Calculated properties

Calculations on the gas-phase ligand exchange Ni(acac)2 + AlH(CH3)2 → NiH(acac) + Al(acac)(CH3)2 (acac: acetylacetonate) with transition-state theory with Eckart tunneling on PBE0-D3(BJ)//ωB97X-D3(BJ) (remark: not checked against measurements; in ωB97M-V at 300 °C it's limited by collisions, so only an upper bound; a ground state's spin is unsure; overstated, as the saddle lies below the reactants; a second search found a slower path, over a saddle) yield a log10 of the high-pressure-limit rate constant (cm³ molecule⁻¹ s⁻¹) at 100 °C of -9.5, a log10 of the high-pressure-limit rate constant (cm³ molecule⁻¹ s⁻¹) at 200 °C of -9.4, a log10 of the high-pressure-limit rate constant (cm³ molecule⁻¹ s⁻¹) at 300 °C of -9.4 and a log10 of the high-pressure-limit rate constant (cm³ molecule⁻¹ s⁻¹) at 400 °C of -9.4. With PBEsol on HSE06 geometries, we obtain for a substitutional nickel impurity at the zinc site (Ni_Zn) in zinc oxide (charge 0, spin 1, about Cs symmetry, nucleus: O with 4 Zn at 1.97 to 1.98 Å, 3.18 Å from the atom with the most spin) an eQV_zz/h at the ¹⁷O nucleus of -0.14 MHz and an atomic spin population (Voronoi partitioning) of -0.001 electrons. With r2SCAN+rVV10, we obtain for the band of the Si-O stretch of O bonded to Ru and Si (the higher in wavenumber of 2 such; one mode per cell) at the reacting site after the step O-H* + O-Ru(EtCp)* → (O)2Ru* + EtCpH (earlier: Ru(EtCp)(dmpd) binds at O-H and loses dmpd as Hdmpd; dmpd = 2,4-dimethylpentadienyl) on amorphous SiO2 with 4.1 OH per nm² (1.5 nm² cell) (remark: not checked against measurements; one small patch, and a learned potential made the glass; the product may have lower forms) an I_IR per cell (E ⊥ surface) of 95 km/mol. With optB88-vdW//rev-vdW-DF2, we obtain for AlI on Al/Rh-terminated RhAl(110) with 8.9 preadsorbed O atoms/nm² (surface cell area 1.01 nm²) (remark: the same calculation in rev-vdW-DF2 missed its lab check on clean surfaces; the surface itself rearranges; may include a further rebuilding of the surface) an adsorption energy ΔE_ads (exothermic negative) of -4.11 eV and a ΔΔE_ads vs. clean surface (positive = weaker binding) of -1.07 eV. Calculations on the etch step (*GeH)(*Si)2SiH + HF(g) → (*Si)2SiHF + *GeH2 (HF breaking the Si-Ge dimer bond) on Si0.5Ge0.5(100)-2×1 with one H saturating the dangling bond of each dimer atom (initial d(Si–H) = 1.49 Å, d(Si–Si) = 2.35 and 2.36 Å, d(Si–Ge) = 2.46 Å at the reacting Si, 2.46 Å bond cleaved, 1.22 nm² supercell) with transition-state theory on r2SCAN+rVV10 (remark: this method missed its lab check on barriers; one random arrangement of the alloy) yield a log10(k/s⁻¹) for barrier crossing from the adsorbed state at 25 °C of -11.2 and a log10(k/s⁻¹) for barrier crossing from the adsorbed state at 250 °C of -1.1. With r2SCAN+rVV10, we obtain for polar orthorhombic HfO2 (space group Pca2_1) with 6.25% of the cations replaced by Ca and 12.5% by Nb (zero stress, single Hf26Nb4Ca2O64 SQS, homogeneous polarization switching via Pbcm, O ions crossing the cation planes) (remark: not checked against measurements) a barrier height for polarization switching of 147.1 meV per formula unit, an energy of the switched state relative to the initial state, with the dopant sites unchanged of 2.3 meV per formula unit and a ½ΔP on switching, c-axis component of 69.3 μC/cm2. With r2SCAN with HSE06 band edges + a polaron self-interaction correction, we obtain for a substitutional boron impurity at the indium site (B_In) in Al7InN8 in Cm (alloy with ordered site occupancies) (remark: the host's gap may be too narrow) a transition level ε(0/+) measured from the VBM of 0.87 eV and a donor ionization energy (0/+) of 3.66 eV. Calculations on a Zn atom (with a share of the trapped electrons; neighbours O at 1.96, 1.96 and 1.97 Å; H at 1.61 Å; nearest metal Zn at 2.83 Å; 1.61 Å from the defect) at an O vacancy holding one H (charge -1; as H on metal; the missing O was bonded to 2 In and 2 Zn; nearest metals Zn at 1.5 Å, In at 1.7 Å, Zn at 2.1 Å, In at 2.5 Å and In at 3.5 Å) in amorphous oxide with a metal composition of In:Ga:Zn = 2:1:3 with DFT-r2SCAN (remark: not checked against measurements; a learned potential made the glass; it may ionize in a larger cell; metals trap two of the electrons, and in HSE06 such forms are almost never as stable as charge +1; without the cell's charged background, about 0.2 eV higher per unit of positive charge; with the core hole its sign may differ) yield an initial-state Zn 1s core-level shift (CLS) from the mean Zn binding energy in the defect-free film of 0.22 eV and a defect-induced initial-state shift in the Zn 1s binding energy of the same atom of 0.32 eV.